DFT results

crystal	case	theory	remark	result
aqueous cleavage of the Si-N bond of SiCl(OH)2-NHSiH3 (a cluster model of nitride with leftover Cl) by HF2⁻	3 further explicit waters, etchant at 1 mol/L	PBE0-D3(BJ)/SMD//B3LYP-D4	this method missed its lab check	Gibbs energy of the reactant complex relative to the separated reactants (25 °C) 4.0 kJ/mol; Gibbs energy of the product complex relative to the separated reactants (25 °C) -42.8 kJ/mol
HF2⁻ attack on a GeF3-OGe(OH)3 cluster representing GeO2 with Ge–O bond rupture in aqueous medium	with 3 extra explicit water molecules and 1 M etchant, via an associative route	PBE0-D3(BJ)/SMD//B3LYP-D4	this method missed its lab check	Gibbs energy of the reactant complex relative to the separated reactants (25 °C) 12.6 kJ/mol; Gibbs energy of the first intermediate relative to the separated reactants (adduct, 25 °C) -54.1 kJ/mol; Gibbs energy of the second transition state relative to the separated reactants (Ge-O forms, 25 °C) -44.1 kJ/mol; Gibbs energy of the second intermediate relative to the separated reactants (adduct, 25 °C) -70.7 kJ/mol; Gibbs energy of the third transition state relative to the separated reactants (Ge-O breaks and 3 H transfers, 25 °C) -38.8 kJ/mol; Gibbs energy of the product complex relative to the separated reactants (25 °C) -88.2 kJ/mol
the aqueous cleavage of the Si-H bond of SiH(SiH3)2-H (a cluster model of silicon) by HF with acetic acid	3 further explicit waters, etchant at 1 mol/L, its parts already together, associative path	r²SCAN-D4/SMD//B3LYP-D4	this method missed its lab check	Gibbs energy of the reactant complex relative to the separated reactants (25 °C) 31.6 kJ/mol; Gibbs energy of the intermediate relative to the separated reactants (adduct, 25 °C) 79.6 kJ/mol; Gibbs energy of the product complex relative to the separated reactants (25 °C) -25.0 kJ/mol
NH3-mediated Ge–Si bond scission in the SiGe model cluster Ge(SiH3)(OH)2-SiH3 in water	extra explicit H2O: 3, etchant: 1 mol/L, pathway: direct, no adduct	r²SCAN-D4/SMD//B3LYP-D4	this method missed its lab check	Gibbs energy of the reactant complex relative to the separated reactants (25 °C) 13.8 kJ/mol; Gibbs energy of the intermediate relative to the separated reactants (with the bond broken and a new group on the center, 25 °C) 132.3 kJ/mol; Gibbs energy of the second transition state relative to the separated reactants (H transfer, 25 °C) 124.7 kJ/mol; Gibbs energy of the product complex relative to the separated reactants (25 °C) 21.4 kJ/mol
the aqueous cleavage of the Si-N bond of SiH3-NHSiH3 (a cluster model of hydrogen-rich nitride or polysilazane) by HF2⁻	3 further explicit waters, etchant at 1 mol/L, associative path	LC-ωPBE-D3(BJ)/SMD//B3LYP-D4	this method missed its lab check	Gibbs energy of the reactant complex relative to the separated reactants (25 °C) 28.7 kJ/mol; Gibbs energy of the first transition state relative to the separated reactants (Si-F forms and H transfer, 25 °C) 47.2 kJ/mol; Gibbs energy of the intermediate relative to the separated reactants (adduct, 25 °C) -9.6 kJ/mol; Gibbs energy of the product complex relative to the separated reactants (25 °C) -18.6 kJ/mol
Si-C bond breaking by acid hydrolysis (H3O⁺, aqueous) in the Si(OSiH3)3-CH3 cluster model of a low-dielectric-constant organosilicate	extra explicit H2O: 3, etchant: 1 mol/L, pathway: direct, no adduct	r²SCAN-D4/SMD//B3LYP-D4	this method missed its lab check; probably too high, as the hydronium must stay beside the bond	Gibbs energy of the reactant complex relative to the separated reactants (25 °C) 37.3 kJ/mol; Gibbs energy of the transition state relative to the separated reactants (Si-O forms, Si-C breaks and 3 H transfers, 25 °C) 191.1 kJ/mol; Gibbs energy of the product complex relative to the separated reactants (25 °C) -45.0 kJ/mol
Si(SiH3)3-F + OH⁻ (Si-F cleavage in water, cluster model of halogen-etched Si)	with 3 extra explicit water molecules and 1 M etchant, via an associative route	ωB97M-V/SMD//B3LYP-D4	this method missed its lab check	Gibbs energy of the reactant complex relative to the separated reactants (25 °C) 19.3 kJ/mol; Gibbs energy of the intermediate relative to the separated reactants (adduct, 25 °C) -17.2 kJ/mol; Gibbs energy of the second transition state relative to the separated reactants (Si-F breaks, 25 °C) -8.1 kJ/mol; Gibbs energy of the product complex relative to the separated reactants (25 °C) -34.6 kJ/mol
Si-O hydrolysis aided by H2NCH2CH2NH2 (aqueous, SiO2 modeled as the cluster Si(OSiH3)F2-OSiH3)	with 3 extra explicit water molecules and 1 M etchant, via an associative route	LC-ωPBE-D3(BJ)/SMD//B3LYP-D4	this method missed its lab check	Gibbs energy of the reactant complex relative to the separated reactants (25 °C) 31.4 kJ/mol; Gibbs energy of the first transition state relative to the separated reactants (Si-O forms, 25 °C) 38.8 kJ/mol; Gibbs energy of the first intermediate relative to the separated reactants (adduct, 25 °C) 20.5 kJ/mol; Gibbs energy of the second transition state relative to the separated reactants (2 H transfers, 25 °C) 16.0 kJ/mol; Gibbs energy of the second intermediate relative to the separated reactants (adduct, 25 °C) -31.6 kJ/mol; Gibbs energy of the third intermediate relative to the separated reactants (adduct, 25 °C) -17.0 kJ/mol
HF2⁻ attack on a Hf(OH)3-OHf(OH)3 cluster representing HfO2 with Hf–O bond rupture in aqueous medium	no further explicit waters, etchant at 1 mol/L, a path on which the metal first binds the new group	ωB97M-V/C-PCM//B3LYP-D4	this method missed its lab check; includes the metal's uptake of water; the metal may hold too few waters; with so few waters the separated reactants lie too high, so the etchant seems too reactive; forms with a further bridge, which can be much lower, were left out	Gibbs energy of the reactant complex relative to the separated reactants (25 °C) 8.5 kJ/mol; Gibbs energy of the first intermediate relative to the separated reactants (with the bond whole and a new group other than water on the metal, 25 °C) -67.7 kJ/mol; Gibbs energy of the second transition state relative to the separated reactants (Hf-F forms, 25 °C) -57.4 kJ/mol; Gibbs energy of the second intermediate relative to the separated reactants (with the bond whole and a new group other than water on the metal, 25 °C) -140.1 kJ/mol; Gibbs energy of the third transition state relative to the separated reactants (H transfer, 25 °C) -75.0 kJ/mol; Gibbs energy of the fourth transition state relative to the separated reactants (Hf-O breaks, 25 °C) -82.4 kJ/mol
aqueous cleavage of the Hf-N bond of Hf(NH2)3-NHHf(NH2)3 (a cluster model of a nitrogen-rich nitride of Hf) by HCl	microsolvated by 3 additional H2O, c(preassociated etchant) = 1 mol/L, entering ligand first adds to the metal center	ωB97M-V/C-PCM//B3LYP-D4	this method missed its lab check; includes the metal's uptake of water; the metal may hold too few waters; forms with a further bridge, which can be much lower, were left out	Gibbs energy of the reactant complex relative to the separated reactants (25 °C) -411.8 kJ/mol; Gibbs energy of the intermediate relative to the separated reactants (with the bond whole and a new group other than water on the metal, 25 °C) -450.6 kJ/mol; Gibbs energy of the product complex relative to the separated reactants (25 °C) -392.1 kJ/mol
wet-chemical oxidation of the Ge-Ge bond in a GeH2(OH)-GeH3 cluster representing germanium by aqueous HO2⁻	microsolvated by 3 additional waters, 1 mol/L etchant, concerted oxidation	LC-ωPBE-D3(BJ)/SMD//B3LYP-D4	this method missed its lab check	Gibbs energy of the reactant complex relative to the separated reactants (25 °C) 14.2 kJ/mol; Gibbs energy of the transition state relative to the separated reactants (2 Ge-O bonds form, Ge-Ge breaks, O-O breaks and H transfer, 25 °C) 112.2 kJ/mol; Gibbs energy of the product complex relative to the separated reactants (25 °C) -348.3 kJ/mol
OH⁻ attack on a Si(OH)3-OSiH3 cluster representing SiO2 with Si–O bond rupture in aqueous medium	with 2 extra explicit water molecules and 1 M etchant, via an associative route	ωB97M-V/SMD//B3LYP-D4	this method missed its lab check	Gibbs energy of the reactant complex relative to the separated reactants (25 °C) -25.4 kJ/mol; Gibbs energy of the first transition state relative to the separated reactants (Si-O forms, 25 °C) 23.9 kJ/mol; Gibbs energy of the intermediate relative to the separated reactants (adduct, 25 °C) -6.8 kJ/mol; Gibbs energy of the second transition state relative to the separated reactants (Si-O breaks, 25 °C) 12.7 kJ/mol; Gibbs energy of the product complex relative to the separated reactants (25 °C) -25.9 kJ/mol
aqueous scission of the silicon–oxygen bond in Si(OSiH3)2(OH)-OSiH3 (a molecular model for SiO2) by H3PO4 in the presence of H3O⁺	associative route in 1 M pre-associated etchant with 3 extra explicit solvent waters	ωB97M-V/C-PCM//B3LYP-D4	this method missed its lab check	Gibbs energy of the reactant complex relative to the separated reactants (25 °C) 28.4 kJ/mol; Gibbs energy of the first transition state relative to the separated reactants (Si-O forms, 25 °C) 60.2 kJ/mol; Gibbs energy of the first intermediate relative to the separated reactants (adduct, 25 °C) 57.0 kJ/mol; Gibbs energy of the second transition state relative to the separated reactants (H transfer, 25 °C) 76.3 kJ/mol; Gibbs energy of the second intermediate relative to the separated reactants (adduct, 25 °C) 63.8 kJ/mol; Gibbs energy of the third intermediate relative to the separated reactants (adduct, 25 °C) 60.3 kJ/mol
the aqueous cleavage of the Si-F bond of SiH(SiH3)2-F (a cluster model of silicon after a halogen's etch) by OH⁻	3 further explicit waters, etchant at 1 mol/L, associative path	PBE0-D3(BJ)/SMD//B3LYP-D4	this method missed its lab check	Gibbs energy of the reactant complex relative to the separated reactants (25 °C) 38.0 kJ/mol; Gibbs energy of the intermediate relative to the separated reactants (adduct, 25 °C) -10.5 kJ/mol; Gibbs energy of the second transition state relative to the separated reactants (Si-F breaks, 25 °C) -3.6 kJ/mol; Gibbs energy of the product complex relative to the separated reactants (25 °C) -33.6 kJ/mol
NH3-mediated Si–O bond scission in the SiO2 model cluster SiF3-OSiH3 in water	with 3 extra explicit water molecules and 1 M etchant, via an associative route	r²SCAN-D4/SMD//B3LYP-D4	this method missed its lab check	Gibbs energy of the reactant complex relative to the separated reactants (25 °C) 27.7 kJ/mol; Gibbs energy of the first intermediate relative to the separated reactants (adduct, 25 °C) 3.4 kJ/mol; Gibbs energy of the second transition state relative to the separated reactants (Si-N forms, 25 °C) 35.0 kJ/mol; Gibbs energy of the second intermediate relative to the separated reactants (adduct, 25 °C) -17.1 kJ/mol; Gibbs energy of the third transition state relative to the separated reactants (2 H transfers, 25 °C) 9.6 kJ/mol; Gibbs energy of the third intermediate relative to the separated reactants (adduct, 25 °C) 3.2 kJ/mol
oxidation of the Si–Si bond in the silicon cluster model Si(OH)2F–SiH3 by aqueous peracetic acid	explicit solvation by 3 extra waters, 1 molar etchant, oxidation in more than one elementary step	ωB97M-V/SMD//B3LYP-D4	this method missed its lab check	Gibbs energy of the reactant complex relative to the separated reactants (25 °C) 14.3 kJ/mol; Gibbs energy of the first transition state relative to the separated reactants (Si-O forms and 2 H transfers, 25 °C) 51.2 kJ/mol; Gibbs energy of the intermediate relative to the separated reactants (adduct, 25 °C) 47.9 kJ/mol; Gibbs energy of the second transition state relative to the separated reactants (Si-O forms, Si-Si breaks, O-O breaks and H transfer, 25 °C) 64.8 kJ/mol; Gibbs energy of the product complex relative to the separated reactants (25 °C) -539.4 kJ/mol
aqueous cleavage of the Si-H bond of Si(SiH3)(PH2)(OH)-H (a cluster model of silicon with phosphorus) by F⁻	with 3 extra explicit water molecules and 1 M etchant, via an associative route	ωB97M-V/SMD//B3LYP-D4	this method missed its lab check	Gibbs energy of the reactant complex relative to the separated reactants (25 °C) 20.2 kJ/mol; Gibbs energy of the first transition state relative to the separated reactants (Si-F forms, 25 °C) 40.8 kJ/mol; Gibbs energy of the first intermediate relative to the separated reactants (adduct, 25 °C) 24.0 kJ/mol; Gibbs energy of the second intermediate relative to the separated reactants (with the bond broken and a new group on the center, 25 °C) 81.7 kJ/mol; Gibbs energy of the third transition state relative to the separated reactants (2 H transfers, 25 °C) 81.9 kJ/mol; Gibbs energy of the product complex relative to the separated reactants (25 °C) -48.2 kJ/mol
Ga–N bond cleavage in Ga(OH)2(H2O)-NHGa(OH)2(H2O) (GaN cluster model) by HO2⁻ in aqueous solution with the anion's O–O bond left intact	with 3 extra explicit water molecules and 1 M etchant, route where the new group first attaches to the metal	PBE0-D3(BJ)/SMD//B3LYP-D4	this method missed its lab check; includes the metal's uptake of water; the metal may hold too few waters; forms with a further bridge, which can be much lower, were left out	Gibbs energy of the reactant complex relative to the separated reactants (25 °C) -56.6 kJ/mol; Gibbs energy of the first transition state relative to the separated reactants (Ga-O forms and H transfer, 25 °C) -13.7 kJ/mol; Gibbs energy of the intermediate relative to the separated reactants (with the bond whole and a new group other than water on the metal, 25 °C) -48.0 kJ/mol; Gibbs energy of the second transition state relative to the separated reactants (Ga-N breaks, 25 °C) 20.8 kJ/mol; Gibbs energy of the product complex relative to the separated reactants (25 °C) -57.2 kJ/mol
H3PO4-mediated Hf–O bond scission in the HfO2 model cluster Hf(OH)2F-OHf(OH)3 in water	with 3 extra explicit water molecules and 1 M etchant, route where the new group first attaches to the metal	ωB97M-V/C-PCM//B3LYP-D4	this method missed its lab check; includes the metal's uptake of water; the metal may hold too few waters; forms with a further bridge, which can be much lower, were left out	Gibbs energy of the reactant complex relative to the separated reactants (25 °C) -116.5 kJ/mol; Gibbs energy of the first transition state relative to the separated reactants (Hf-O forms, 25 °C) -121.0 kJ/mol; Gibbs energy of the first intermediate relative to the separated reactants (with the bond whole and a new group other than water on the metal, 25 °C) -166.4 kJ/mol; Gibbs energy of the second intermediate relative to the separated reactants (with the bond whole and a new group other than water on the metal, 25 °C) -95.6 kJ/mol; Gibbs energy of the third transition state relative to the separated reactants (Hf-O breaks, 25 °C) -77.4 kJ/mol; Gibbs energy of the product complex relative to the separated reactants (25 °C) -100.6 kJ/mol
scission of the Si-N bond of SiF3-NHSi(OH)3 (a Si3N4 model cluster) by OH⁻ in aqueous solution	with 3 extra explicit water molecules and 1 M etchant, via an associative route	ωB97M-V/C-PCM//B3LYP-D4	this method missed its lab check	Gibbs energy of the reactant complex relative to the separated reactants (25 °C) -25.9 kJ/mol; Gibbs energy of the first transition state relative to the separated reactants (Si-O forms and H transfer, 25 °C) -10.0 kJ/mol; Gibbs energy of the first intermediate relative to the separated reactants (adduct, 25 °C) -86.2 kJ/mol; Gibbs energy of the second transition state relative to the separated reactants (Si-O forms, 25 °C) -32.7 kJ/mol; Gibbs energy of the second intermediate relative to the separated reactants (adduct, 25 °C) -33.7 kJ/mol; Gibbs energy of the third transition state relative to the separated reactants (2 H transfers, 25 °C) -21.2 kJ/mol
the aqueous cleavage of the Si-O bond of Si(OSiH3)3-OH (a cluster model of SiO2) by HF with acetic acid	3 further explicit waters, etchant at 1 mol/L, its parts already together, associative path	r²SCAN-D4/SMD//B3LYP-D4	this method missed its lab check	Gibbs energy of the reactant complex relative to the separated reactants (25 °C) 21.4 kJ/mol; Gibbs energy of the first transition state relative to the separated reactants (Si-F forms and H transfer, 25 °C) 45.1 kJ/mol; Gibbs energy of the first intermediate relative to the separated reactants (adduct, 25 °C) 33.7 kJ/mol; Gibbs energy of the second intermediate relative to the separated reactants (adduct, 25 °C) 23.6 kJ/mol; Gibbs energy of the third transition state relative to the separated reactants (Si-O breaks, 25 °C) 33.7 kJ/mol; Gibbs energy of the product complex relative to the separated reactants (25 °C) 8.5 kJ/mol
aqueous cleavage of the Si-O bond of Si(OSi(OH)3)2F-OSi(OH)3 (a cluster model of SiO2) by OH⁻	with 3 extra explicit water molecules and 1 M etchant, via an associative route	ωB97M-V/SMD//B3LYP-D4	this method missed its lab check	Gibbs energy of the reactant complex relative to the separated reactants (25 °C) -51.0 kJ/mol; Gibbs energy of the first transition state relative to the separated reactants (Si-O forms and H transfer, 25 °C) 5.6 kJ/mol; Gibbs energy of the intermediate relative to the separated reactants (adduct, 25 °C) -40.4 kJ/mol; Gibbs energy of the second transition state relative to the separated reactants (Si-O breaks, 25 °C) -14.1 kJ/mol; Gibbs energy of the product complex relative to the separated reactants (25 °C) -41.8 kJ/mol
the aqueous cleavage of the Si-C bond of Si(OH)3-C(SiH3)3 (a cluster model of SiC or SiCO) by HF	3 further explicit waters, etchant at 1 mol/L, associative path	r²SCAN-D4/SMD//B3LYP-D4	this method missed its lab check	Gibbs energy of the reactant complex relative to the separated reactants (25 °C) 11.6 kJ/mol; Gibbs energy of the first transition state relative to the separated reactants (Si-F forms, 25 °C) 66.4 kJ/mol; Gibbs energy of the first intermediate relative to the separated reactants (adduct, 25 °C) 35.0 kJ/mol; Gibbs energy of the second intermediate relative to the separated reactants (with the bond broken and a new group on the center, 25 °C) 75.8 kJ/mol; Gibbs energy of the third transition state relative to the separated reactants (3 H transfers, 25 °C) 84.6 kJ/mol; Gibbs energy of the product complex relative to the separated reactants (25 °C) -79.0 kJ/mol
SiH2(SiH3)-SiH3 + OH⁻ + N(CH3)4⁺ (aqueous Si–Si cleavage, Si cluster model)	associative route in 1 M pre-associated etchant with 3 extra explicit solvent waters	ωB97M-V/SMD//B3LYP-D4	this method missed its lab check	Gibbs energy of the reactant complex relative to the separated reactants (25 °C) 30.3 kJ/mol; Gibbs energy of the first transition state relative to the separated reactants (Si-O forms, 25 °C) 45.8 kJ/mol; Gibbs energy of the first intermediate relative to the separated reactants (adduct, 25 °C) 27.1 kJ/mol; Gibbs energy of the second intermediate relative to the separated reactants (with the bond broken and a new group on the center, 25 °C) 31.2 kJ/mol; Gibbs energy of the product complex relative to the separated reactants (25 °C) -72.1 kJ/mol
aqueous cleavage of the B-O bond of B(OH)2-OSi(OH)3 (a cluster model of borosilicate glass) by water (helped by H2PO4⁻)	with 3 extra explicit water molecules and 1 M etchant, via an associative route	PBE0-D3(BJ)/SMD//B3LYP-D4	this method missed its lab check	Gibbs energy of the reactant complex relative to the separated reactants (25 °C) -0.5 kJ/mol; Gibbs energy of the first transition state relative to the separated reactants (B-O forms, 25 °C) 21.7 kJ/mol; Gibbs energy of the first intermediate relative to the separated reactants (adduct, 25 °C) 8.8 kJ/mol; Gibbs energy of the second transition state relative to the separated reactants (H transfer, 25 °C) 7.6 kJ/mol; Gibbs energy of the second intermediate relative to the separated reactants (adduct, 25 °C) 8.0 kJ/mol; Gibbs energy of the third transition state relative to the separated reactants (B-O breaks and H transfer, 25 °C) 23.6 kJ/mol
aqueous-phase reaction of H2O with Si(OH)3-SiH3 (Si cluster model) that breaks the Si-Si bond	1 further explicit water, in pure water, associative path	ωB97M-V/C-PCM//B3LYP-D4	this method missed its lab check	Gibbs energy of the reactant complex relative to the separated reactants (25 °C) 10.7 kJ/mol; Gibbs energy of the first intermediate relative to the separated reactants (adduct, 25 °C) 66.8 kJ/mol; Gibbs energy of the second transition state relative to the separated reactants (Si-Si breaks and H transfer, 25 °C) 123.6 kJ/mol; Gibbs energy of the second intermediate relative to the separated reactants (with the bond broken and a new group on the center, 25 °C) 111.2 kJ/mol; Gibbs energy of the third transition state relative to the separated reactants (2 H transfers, 25 °C) 120.7 kJ/mol; Gibbs energy of the product complex relative to the separated reactants (25 °C) -99.0 kJ/mol
rupture of the silicon–carbon bond of the low-k organosilicate model compound Si(OSiH3)3-CH3 by the HF2⁻ anion in an aqueous medium	with 3 extra explicit water molecules and 1 M etchant, via an associative route	ωB97M-V/SMD//B3LYP-D4	this method missed its lab check	Gibbs energy of the reactant complex relative to the separated reactants (25 °C) 32.7 kJ/mol; Gibbs energy of the first transition state relative to the separated reactants (Si-F forms, 25 °C) 59.7 kJ/mol; Gibbs energy of the intermediate relative to the separated reactants (adduct, 25 °C) 49.8 kJ/mol; Gibbs energy of the second transition state relative to the separated reactants (Si-C breaks and H transfer, 25 °C) 159.4 kJ/mol; Gibbs energy of the product complex relative to the separated reactants (25 °C) -90.4 kJ/mol
aqueous cleavage of the Si-O bond of Si(CH3)-O at a corner of the cage Si4O6, whose other corners bear H (a cluster model of a low-k organosilicate) by OH⁻	with 3 extra explicit water molecules and 1 M etchant, via an associative route	PBE0-D3(BJ)/SMD//B3LYP-D4	this method missed its lab check	Gibbs energy of the reactant complex relative to the separated reactants (25 °C) 37.0 kJ/mol; Gibbs energy of the first transition state relative to the separated reactants (Si-O forms, 25 °C) 55.3 kJ/mol; Gibbs energy of the intermediate relative to the separated reactants (adduct, 25 °C) 11.5 kJ/mol; Gibbs energy of the second transition state relative to the separated reactants (Si-O breaks, 25 °C) 14.1 kJ/mol; Gibbs energy of the product complex relative to the separated reactants (25 °C) -82.6 kJ/mol
the aqueous cleavage of the Sn-O bond of Sn(CH3)(OH)2-OSn(OH)2CH3 (a cluster model of a tin-oxo resist) by Cl⁻	3 further explicit waters, etchant at 1 mol/L, a path on which the metal first binds the new group	ωB97M-V/C-PCM//B3LYP-D4	this method missed its lab check; includes the metal's uptake of water; the metal may hold too few waters; forms with a further bridge, which can be much lower, were left out	Gibbs energy of the reactant complex relative to the separated reactants (25 °C) 8.0 kJ/mol; Gibbs energy of the intermediate relative to the separated reactants (with the bond whole and a new group other than water on the metal, 25 °C) -36.2 kJ/mol; Gibbs energy of the second transition state relative to the separated reactants (Sn-O breaks, 25 °C) -0.5 kJ/mol; Gibbs energy of the product complex relative to the separated reactants (25 °C) -9.5 kJ/mol
HF-mediated Si–O bond scission in the SiO2 model cluster Si(OSiH3)(OH)2-OSiH3 in water	no further explicit waters, etchant at 1 mol/L, associative path	LC-ωPBE-D3(BJ)/SMD//B3LYP-D4	this method missed its lab check	Gibbs energy of the reactant complex relative to the separated reactants (25 °C) 9.4 kJ/mol; Gibbs energy of the first transition state relative to the separated reactants (Si-F forms and H transfer, 25 °C) 101.9 kJ/mol; Gibbs energy of the intermediate relative to the separated reactants (adduct, 25 °C) 14.1 kJ/mol; Gibbs energy of the second transition state relative to the separated reactants (Si-O breaks and H transfer, 25 °C) 97.1 kJ/mol; Gibbs energy of the product complex relative to the separated reactants (25 °C) -1.3 kJ/mol
aqueous cleavage of the Si-O bond of Si(CH3)3-OSiH3 (a cluster model of a low-k organosilicate) by water (helped by F⁻)	extra explicit H2O: 3, etchant: 1 mol/L, pathway: direct, no adduct	LC-ωPBE-D3(BJ)/SMD//B3LYP-D4	this method missed its lab check	Gibbs energy of the reactant complex relative to the separated reactants (25 °C) 34.7 kJ/mol; Gibbs energy of the transition state relative to the separated reactants (Si-O forms, Si-O breaks and H transfer, 25 °C) 119.4 kJ/mol; Gibbs energy of the product complex relative to the separated reactants (25 °C) 37.3 kJ/mol
aqueous cleavage of the Si-N bond of Si(NH2)2F-NHSiH3 (a cluster model of silicon nitride) by acetic acid	with 3 extra explicit water molecules and 1 M etchant, via an associative route	ωB97M-V/SMD//B3LYP-D4	this method missed its lab check	Gibbs energy of the reactant complex relative to the separated reactants (25 °C) 24.3 kJ/mol; Gibbs energy of the first transition state relative to the separated reactants (Si-O forms, 25 °C) 30.6 kJ/mol; Gibbs energy of the first intermediate relative to the separated reactants (adduct, 25 °C) 5.7 kJ/mol; Gibbs energy of the second intermediate relative to the separated reactants (adduct, 25 °C) -23.2 kJ/mol; Gibbs energy of the third transition state relative to the separated reactants (2 H transfers, 25 °C) -8.6 kJ/mol; Gibbs energy of the third intermediate relative to the separated reactants (adduct, 25 °C) -32.3 kJ/mol